Computed values

Task: estimate the r2SCAN+D3(BJ) result for Li2IrI5Br (Cm, No. 8).
Answer: mass density 5.623 g/cm³, mean NN distance 2.635 Å, a 7.072 Å, b 11.95 Å, c 6.444 Å and lattice parameter β (conventional cell) 93.07 °

Q: What does DFT (PBEsol) give for Ta4Co3Ir3Al6 (Fmm2)?
A: The mass density is 11.97 g/cm³, the mean NN distance is 2.658 Å, the a is 7.604 Å, the b is 7.674 Å, the c is 15.59 Å and the average distance from Co to its 12 nearest neighbors is 2.703 Å.

Task: estimate the r2SCAN+D3(BJ) result for Ni2CuTe4S2 (Cm, No. 8).
Answer: mass density 6.978 g/cm³, mean NN distance 2.419 Å, a 11.94 Å, b 3.709 Å, c 8.160 Å and lattice parameter β (conventional cell) 95.72 °

Q: What does HSE06 hybrid DFT give for ZrNbO4F (C2/m, No. 12)?
A: The mass density is 3.462 g/cm³, the mean NN distance is 1.897 Å, the a is 9.615 Å, the b is 7.084 Å, the c is 8.799 Å and the lattice parameter β (conventional cell) is 121.2 °.

Task: estimate the DFT (PBEsol) result for SrFe2O6 (P-31m, No. 162) (remark: not the ground state).
Answer: mass density 4.436 g/cm³, mean NN distance 1.911 Å, a 4.862 Å, c 5.399 Å and average distance from Fe to its 6 nearest neighbors 1.839 Å

Q: What does HSE06 hybrid DFT give for BaCaZn4O6 (C2/m, No. 12)?
A: The mass density is 5.861 g/cm³, the mean NN distance is 2.099 Å, the a is 5.464 Å, the b is 10.47 Å, the c is 5.459 Å and the lattice parameter β (conventional cell) is 103.9 °.

Task: estimate the DFT (PBEsol) result for FeAg6Cu2 (Fmmm, No. 69).
Answer: mass density 10.19 g/cm³, mean NN distance 2.678 Å, a 3.950 Å, b 11.47 Å, c 11.94 Å and average distance from Ag to its 12 nearest neighbors 2.795 Å

Q: What does DFT (PBEsol) give for ordered AmAs0.25P0.75 (Pm-3m, No. 221)?
A: The mass density is 10.34 g/cm³, the mean NN distance is 2.840 Å, the a is 5.679 Å, the average distance from P to its 6 nearest neighbors is 2.840 Å and the average distance from As to its 6 nearest neighbors is 2.840 Å.

Q: What does DFT (PBEsol) give for Li2BaSiSTeSe2 (Cm, No. 8)?
A: The mass density is 4.077 g/cm³, the mean NN distance is 2.439 Å, the a is 8.379 Å, the b is 9.671 Å, the c is 6.396 Å and the lattice parameter β (conventional cell) is 128.7 °.

Task: estimate the r2SCAN meta-GGA result for Zr2TiPt9 (P-3m1, No. 164).
Answer: mass density 17.27 g/cm³, mean NN distance 2.798 Å, a 5.649 Å, c 6.911 Å, average distance from Ti to its 12 nearest neighbors 2.806 Å and average distance from Zr to its 12 nearest neighbors 2.832 Å

Q: What does r2SCAN meta-GGA give for TaRu3 (P6_3/mmc, No. 194)?
A: The mass density is 13.84 g/cm³, the mean NN distance is 2.701 Å, the a is 5.556 Å, the c is 4.348 Å and the average distance from Ru to its 12 nearest neighbors is 2.739 Å.

Q: What does DFT (PBEsol) give for Mn3CuIn4 (I4/mmm) (remark: not the ground state)?
A: The mass density is 8.648 g/cm³, the mean NN distance is 2.812 Å, the a is 5.946 Å, the c is 7.468 Å, the average distance from Mn to its 12 nearest neighbors is 2.865 Å and the average distance from Cu to its 12 nearest neighbors is 2.865 Å.

Task: estimate the r2SCAN meta-GGA result for Ni2AuAg3Pd6In3 (Cm, No. 8).
Answer: mass density 10.77 g/cm³, mean NN distance 2.688 Å, a 5.112 Å, b 8.848 Å, c 11.18 Å and lattice parameter β (conventional cell) 98.81 °

Task: estimate the DFT (PBEsol) result for BaSrSnO4 (Cmc2_1, No. 36).
Answer: mass density 6.217 g/cm³, mean NN distance 2.186 Å, a 5.803 Å, b 12.83 Å, c 5.849 Å and average distance from Sr to its 8 nearest neighbors 2.750 Å

Task: estimate the r2SCAN meta-GGA result for BaSr2Au3In9 (Fmm2, No. 42).
Answer: mass density 7.975 g/cm³, mean NN distance 2.922 Å, a 6.601 Å, b 19.77 Å, c 12.36 Å and average distance from Ba to its 16 nearest neighbors 3.733 Å

Q: What does r2SCAN meta-GGA give for Zr6MnSnPb (P-6, No. 174)?
A: The mass density is 7.864 g/cm³, the mean NN distance is 2.839 Å, the a is 8.034 Å, the c is 3.507 Å, the average distance from Sn to its 11 nearest neighbors is 3.132 Å and the average distance from Pb to its 11 nearest neighbors is 3.170 Å.